First-principles data

titanium vanadium aluminum nitride Ti₂VAlN₂ (space group Imm2); PET-OMat-S (machine-learned potential); lowest optical phonon at the zone centre (negative if imaginary): 186.6 cm⁻¹
sodium tin arsenide NaSnAs (space group P3m1); PBEsol; lowest optical phonon at the zone centre (negative if imaginary): 95.86 cm⁻¹